Simulation summary

According to DFT (r2SCAN), the Ta_Hf-Hᵢ associate in baddeleyite-type hafnium oxide (N↑ − N↓ equivalent to 0 μB at q = 0 and 1 μB at q = -1) (remark: such energies were too low in their lab check) has a vertical photoionization energy (electron release from charge -1) of 1.14 eV.

According to hybrid DFT (HSE06), the Pt_Si-Sb_Si associate in silicon (N↑ − N↓ equivalent to 1 μB at q = 0 and 0 μB at q = -1) (remark: the spin is unsure; such energies were too low in their lab check) has a vertical photoionization energy (electron release from charge -1) of 0.43 eV, a vertical emission energy if radiative (hole capture at charge -1) of 0.71 eV and a vertical photoionization energy (hole release from charge 0) of 1.11 eV.

At the DD-r2SCAN level, the Hf_Al-Hᵢ associate in sapphire (alumina) (total magnetic moment 1 μB for q = -1 and 0 μB for q = -2, metastable configuration at q = -1) (remark: such values missed their lab check) shows a vertical photoionization energy (electron release from charge -2) of 3.83 eV and a vertical emission energy if radiative (hole capture at charge -2) of 6.32 eV.